Calculated properties

formula; space group; system; method; result
hexagonal Mn5Fe; P-62m, No. 189; +3.38% shear deformation between [11-20] and [1-100]; PET-OMat-S (machine-learned potential); lowest zone-centre optic mode frequency (negative when imaginary) 153.4 cm^-1
orthorhombic MoW3; Immm, No. 71; same cell size and shape as TaW3; GGA-PBEsol; "DOS within ~0.2 eV of EF 0.498 states/eV per atom; average band velocity magnitude at EF 7.095 10⁵ m/s"